{"compound": "ligand redistribution MoF₆(g) + AlCl₃(g) → MoClF₅(g) + AlCl₂F(g)", "method": "r²SCAN-D4//ωB97X-D3(BJ)", "remark": "not checked against measurements", "TS enthalpy at 298 K relative to separated reactants (singlet pathway, step 2 of 2) [kJ mol⁻¹]": -5.1}
{"compound": "the reaction MoOCl4* → MoOCl3* + Cl* on Mo(110) precovered with 23.2 B per nm²", "system": "1.12 nm² cell", "method": "harmonic transition-state theory on RPBE//rev-vdW-DF2", "log10 of the reverse rate constant in s⁻¹ at 300 °C, per site at unit coverages": -1.7, "log10 of the reactive sticking probability at 300 °C": -2.7}
{"compound": "adlayer of CoCp on Al/Co-terminated CoAl(110)", "system": "cell cross-section 1.6 nm^2", "method": "RPBE//rev-vdW-DF2", "remark": "not checked against measurements", "average formation energy per adsorbate at a coverage of 0.6 nm⁻², relative to bulk Co and gas-phase CH₄ and H₂ [eV]": 5.91}
{"compound": "BN", "space_group": "F-43m", "system": "interstitial H, neutral, 1 unpaired electron, 1e20 defects/cm³, 300 K, relaxation-time approximation", "method": "r²SCAN + T-matrix and Boltzmann transport", "remark": "this method missed its lab check; leaves out scattering by the defect's spin or reorientation", "frequency at which the cumulative κL reaches 50% of its total [THz]": 8.2, "mean free path below which phonons carry 50% of the heat [nm]": 380}
{"compound": "Si dangling bond (backed by two C and one N) with added H near the interface of nitrided SiO2 on 4H-SiC(11-20)", "system": "Δz = 0.7 Å into 4H-SiC from interface 2", "method": "HISS", "remark": "one site in one model; shallow levels aren't counted; a lower structure may be missing", "thermodynamically stable charge state over the entire 4H-SiC band gap [e]": 0.00}
{"compound": "clean Co(0001) surface", "system": "surface Co atom (bonded to H and 9 Co; level with the adsorbate-free surface's top heavy atom; one of 3 alike) beside reacted SiH2I2 (split into SiH (on Co), H (on Co) and 2 × I (on Co)), coverage = 1.19/nm2", "method": "r²SCAN ΔSCF on r²SCAN+rVV10 geometries", "remark": "its lab check passed, but had no case like this; other products may be lower; about the mean of a spin-split line", "ΔEB(Co 2p3/2) relative to the substrate line [eV]": -0.05, "initial-state contribution to the Co 2p3/2 core-level shift relative to the substrate peak [eV]": -0.03, "final-state component of the Co 2p3/2 CLS (referenced to the substrate line) [eV]": -0.02}
{"compound": "clean Ru(0001) surface", "system": "reaction Ta(NMe2)5 → Ta(NMe2)4* + NMe2* (Ta(NMe2)5 = pentakis(dimethylamido)tantalum) at a full inhibitor layer of aniline (bound by aniline → C6H6N* + ½ H2; 1.9 per nm²), simulation cell cross-section 1.57 nm²", "method": "r²SCAN+rVV10", "reacting Ta-N distance at the transition state [angstrom]": 3.29, "reacting N-Ru distance at the transition state [angstrom]": 2.39}
{"compound": "gaseous [MgH2]2", "method": "PBE0-D3(BJ)", "shortest Mg–H bond distance between the central atom and a ligand [angstrom]": 1.698, "maximum centre–ligand Mg–H bond distance [angstrom]": 1.881, "intrinsic atomic orbital charge on the central Mg [e]": 1.32, "Q_Bader of the central Mg [e]": 1.59, "internuclear distance between the central atoms [angstrom]": 2.776}
{"compound": "Mo on the Sc sublattice at the Σ5 (310)[001] symmetric tilt GB of Cu3Au-type Al₃Sc", "system": "one solute per 1.06 nm² of GB, occupying the most loosely packed Sc site", "method": "DFT (r2SCAN)", "remark": "not checked against measurements", "energy of the segregated solute minus that of the solute on a substitutional site in bulk Al₃Sc [eV]": 0.47}
{"compound": "gas-phase reaction ReCp(CO)2(OH2) → ReCp(CO)(OH2) + CO", "method": "a collision-limit estimate on r²SCAN-D4//PBE0-D3(BJ)", "remark": "not checked against measurements", "log10 of the upper limit to the high-pressure-limit rate constant (s⁻¹) at 200 °C": -13.6, "log10 of the upper limit to the high-pressure-limit rate constant (s⁻¹) at 300 °C": -8.0, "log10 of the upper limit to the high-pressure-limit rate constant (s⁻¹) at 400 °C": -4.0}
{"compound": "Pca2₁ HfO₂ with 12.5% Nd on cation sites, compensated by vacancies on 3.12% of O sites", "system": "zero external stress, single Hf₂₈Nd₄O₆₂ SQS cell, lowest-lying free (unconstrained) switching path found, 32-f.u. cell", "method": "HSE06 on r²SCAN+rVV10 geometries", "remark": "not checked against measurements; the polar phase is strongly distorted", "transition-state energy for polarization switching, relative to the initial polar state [meV per formula unit]": 72.2}
{"compound": "3-layer WSe₂ with AbA BcB CaC stacking", "system": "sites labeled bottom to top, uppercase for anions, external vertical field D/ε0, upward taken as positive, frozen geometry, potential in the vacuum above minus that below, external linear potential removed", "method": "r²SCAN+rVV10", "remark": "not checked against measurements", "potential jump in a -2 V/nm applied perpendicular field [mV]": -3422.6, "potential jump in a -1 V/nm applied perpendicular field [mV]": -1758.6, "potential jump in a -0.4 V/nm applied perpendicular field [mV]": -760.5, "potential jump in a 0 V/nm applied perpendicular field [mV]": -95.1, "potential jump in a 0.4 V/nm applied perpendicular field [mV]": 570.3, "potential jump in a 1 V/nm applied perpendicular field [mV]": 1568.3}
{"compound": "gaseous AlMe(NHMe)", "system": "name: methyl(methylamido)aluminium", "method": "binary-encounter-Bethe (BEB) theory on Hartree-Fock orbitals with an ωB97M-V threshold", "remark": "not checked against measurements", "electron-impact ionisation rate coefficient for Maxwellian electrons at kT = 2 eV [m³/s]": 8.6e-16, "electron-impact ionisation rate coefficient for Maxwellian electrons at kT = 3 eV [m³/s]": 4.5e-15, "electron-impact ionisation rate coefficient for Maxwellian electrons at kT = 5 eV [m³/s]": 2.2e-14, "electron-impact ionisation rate coefficient for Maxwellian electrons at kT = 10 eV [m³/s]": 9.3e-14}
{"compound": "gaseous Ru(NMe2)⁺", "system": "quintet, cation of: (dimethylamido)ruthenium", "method": "r²SCAN-D4//ωB97X-D3(BJ)", "remark": "the singlet is spin-contaminated, so the true gap may differ much; a ground state's spin is unsure", "electronic energy of the S = 0 state relative to the S = 2 state [eV]": 0.24}
{"compound": "polar dissociation of an isolated AlBr₂ molecule to AlBr⁺ and Br⁻ by electron impact", "method": "ωB97M-V//ωB97X-D3(BJ)", "remark": "not checked against measurements", "Eth (thermochemical, 0 K) [eV]": 8.00}
{"compound": "ZnGaInO₄", "space_group": "P2/m, #10", "system": "H-Li pair (Hᵢ–Li_{Zn}), Ga and Zn ordered in rows, charge +1, spin 1/2, about C1 symmetry, nucleus: In with 6 O at 2.14 to 2.29 Å and 1 H at 2.41 Å, 4.75 Å from the atom with the most spin", "method": "DD-PBE0 on HSE06 geometries", "remark": "the isotropic part lacks core polarization", "isotropic hyperfine coupling constant a_iso for ¹¹⁵In [MHz]": -22.4, "axial component of the ¹¹⁵In hyperfine tensor, (A∥ − a_iso)/2 [MHz]": 0.56}
{"compound": "TiSi", "space_group": "Pnma, #62", "system": "one C atom captured by the Si monovacancy, C with 7 Ti and 2 Si neighbors, incl. vacancy formation, μ_C from CH₄ with H₂ released, μ_Si from pure Si", "method": "r²SCAN+rVV10 on rescaled r²SCAN geometries", "remark": "not checked against measurements", "E_sol (no ZPE) [eV]": 3.27, "ZPE-corrected solution energy (ZPE from r2SCAN) [eV]": 2.65}
{"compound": "wurtzite-type ZnO with magnesium substituted on 66.7% of the cation sites", "system": "fully relaxed Mg₃₂Zn₁₆O₄₈ supercell, one special quasi-random structure", "method": "DFT (PBEsol)", "remark": "not checked against measurements", "electromechanical coupling factor kt² [%]": 19.1}
{"compound": "Nb", "space_group": "Im-3m, #229", "system": "freestanding (110) thin film (t = 0.94 nm), 4 monolayers, 300 K, transport along [001]", "method": "PBEsol + non-self-consistent spin-orbit coupling on rescaled r²SCAN geometries", "remark": "not checked against measurements", "ballistic-limit G/W (chemical potential shift Δμ = -0.2 eV) [G₀/nm]": 21.4, "ballistic-limit G/W (chemical potential shift Δμ = -0.1 eV) [G₀/nm]": 21.3, "ballistic-limit G/W (chemical potential shift Δμ = +0.1 eV) [G₀/nm]": 19.0, "ballistic-limit G/W (chemical potential shift Δμ = +0.2 eV) [G₀/nm]": 17.6}
{"compound": "the gas-phase reaction SiCl(CH3)3 + SiH3NHSiH3 → Si(CH3)3(N(SiH3)2) + HCl", "system": "second reactant: a molecular model of an imide bridge; surface modeled: silicon nitride", "method": "PBE0-D3(BJ)//ωB97X-D3(BJ)", "remark": "not checked against measurements", "H(TS) − H(separated reactants) at 298 K on the singlet (S = 0) surface [kJ mol⁻¹]": 114.3}
{"compound": "S-for-Al substitution at the CSL interface of RuAl(110) and 3C-SiC(111) (Si-terminated)", "system": "substituting at the most open Al lattice site, areal density one solute per 1.64 nm², 13:20 cell matching, rotation angle 16.1°, SiC in-plane strains of 0.8% and -1.3%", "method": "DFT (r2SCAN)", "remark": "not checked against measurements; an idealized interface, with no sites tried inside the SiC; the host has moments that may be an artifact", "energy of the segregated solute minus that of the solute on a substitutional site in bulk RuAl [eV]": -0.23}
{"compound": "In-Ga-Zn oxide (amorphous, 3:2:1 metal atomic ratio)", "system": "Ga atom (with a share of the trapped electrons; neighbours O at 1.89, 1.91 and 1.94 Å; nearest metal Zn at 2.70 Å; 1.74 Å from the defect) at an O vacancy (charge 0; the missing O was bonded to 2 In, 1 Ga and 1 Zn; nearest metals Zn at 1.7 Å, Ga at 1.7 Å, In at 2.6 Å, In at 3.0 Å and In at 3.7 Å)", "method": "HSE06 on r²SCAN geometries", "remark": "such values missed their lab check; a learned potential made the glass", "nuclear quadrupole coupling constant C_Q of ⁷¹Ga [MHz]": 20.0, "EFG asymmetry parameter η": 0.41}
{"compound": "gaseous PFBr2", "system": "name: dibromofluorophosphine", "method": "ωB97X-D3(BJ)", "E_ZPE [eV]": 0.146}
{"compound": "wurtzite-type Al₀.₇₅Sc₀.₂₅N with boron substituted on 2.08% of the cation sites", "system": "zero stress, single Al₃₅Sc₁₂BN₄₈ SQS, homogeneous polarization switching via the nonpolar h-BN-like phase", "method": "DFT (LDA)", "remark": "the same calculation in r2SCAN+rVV10 missed its lab check; real films switch at far lower fields", "intrinsic coercive field from the maximum slope of the switching path, forward [MV/cm]": 13.6, "Ec (intrinsic, max. path slope, backward) [MV/cm]": 13.4}
{"compound": "Pca2₁ HfO₂ with 3.12% Mg on cation sites, compensated by vacancies on 1.56% of O sites", "system": "(001) layer biaxially strained by +3%, one Hf₃₁MgO₆₃ quasirandom cell, no configurational averaging", "method": "r²SCAN+rVV10", "volume per cation site [Å³]": 34.59, "average anion off-centring along the polar direction, relative to the fluorite sites [angstrom]": 0.229, "average biaxial film stress σf (compressive negative) [GPa]": 11.3}
{"compound": "dissociation of adsorbed SiClOH into adsorbed OH and SiCl on the Si-terminated (112) surface of tetragonal MoSi₂", "method": "RPBE//rev-vdW-DF2", "remark": "the surface itself rearranges", "activation barrier relative to the adsorbed reactant [eV]": 0.47}
{"compound": "gaseous P(vinyl)2", "system": "name: divinylphosphorus", "method": "ωB97M-V//ωB97X-D3(BJ)", "cation relaxation energy (E_relaxed − E_neutral geometry) [eV]": -0.11, "anion relaxation energy (E_relaxed − E_neutral geometry) [eV]": -0.08}
{"compound": "CH₃ adlayer on the Al-terminated Al₃Ti(110) surface", "system": "cell cross-section 1.4 nm^2", "method": "optB88-vdW//rev-vdW-DF2", "remark": "not checked against measurements; the surface itself rearranges; at best metastable in rev-vdW-DF2; may be far too high, as forms that rebuild the surface were set aside", "E_ads per adsorbate at 11.4 nm⁻² (average, negative = bound) [eV]": -1.60, "E_ads per adsorbate at 12.9 nm⁻² (average, negative = bound) [eV]": -1.47, "E_ads per adsorbate at 13.6 nm⁻² (average, negative = bound) [eV]": -1.42}
{"compound": "hydroxylated monoclinic ZrO₂(-111) with 4.5 bridging OH nm⁻²", "system": "reaction [C2H5O]* + MoO2Cl2 → Cl* + [C2H5O]MoO2Cl at a full inhibitor layer of ethanol (bound by EtOH + OH* → C2H5O* + H2O; 4.5 per nm²), in-plane cell area 1.33 nm², pressure of the gas 10 Pa", "method": "transition-state theory on HSE06-D3(BJ)//r²SCAN+rVV10", "remark": "not checked against measurements; no saddle was found; other bonds change too; the products lie above the transition state; with estimated vibrations", "log10 of the net rate per site in s⁻¹ at 250 °C, for this reaction in the absence of competing ones": 1.0, "log10 of the net rate per site in s⁻¹ at 400 °C, for this reaction in the absence of competing ones": 4.1, "log10 of the net rate per site in s⁻¹ at 550 °C, for this reaction in the absence of competing ones": 4.1}
{"compound": "bare Si(100), with buckled dimers (p(2×2))", "system": "one impact of a neutral 50 eV Ar atom, incident along the normal, aimed at a point 0.1 Å from the highest Si atom, on a line that passes 0.10 Å from Si at the top and 1.82 Å from Si 1.4 Å below the top, slab at 0 K", "method": "DFT (r2SCAN)", "remark": "not checked against measurements; a longer run might end differently; one trajectory, not a mean", "ΔE from the pre-impact slab and free projectile to the relaxed slab and everything that left it, at rest [eV]": 5.28}
{"compound": "β-Si₃N₄(0001) (NH₂: 6.0 nm⁻², NH: 6.0 nm⁻²)", "system": "band of the bend of CH bonded to two C and Hf (the 2nd highest in wavenumber of 5 such; 3 modes per cell) at the reacting site after the step N-H* + Hf(MeCp)2Me(OMe) → N-Hf(MeCp)2(OMe)* + CH4, supercell cross-section 1.5 nm²", "method": "r²SCAN+rVV10", "remark": "the product may have lower forms", "weight of the assigned motion in the band [%]": 66}
{"compound": "SiO2 on Si(111) (model 2)", "system": "Si dangling bond (backed by three Si, a centre of the Pb family) near the interface, 1.6 Å into the Si from interface 1", "method": "DFT (r2SCAN)", "remark": "one site in one model; the same calculation in HSE06 failed its lab check", "defect level (0/-1) above EV of silicon [eV]": 0.68}